At the ωB97M-V//ωB97X-D3(BJ) level, gaseous Si(O)Me2 (name: dimethyloxosilicon) shows a cation relaxation energy (E_relaxed − E_neutral geometry) of -0.38 eV.
According to ωB97M-V//ωB97X-D3(BJ), gaseous TiF(OH)2 (name: fluorodihydroxotitanium) has a cation relaxation energy (E_relaxed − E_neutral geometry) of -0.38 eV and an energy change of the anion on relaxation from the neutral geometry of -0.19 eV.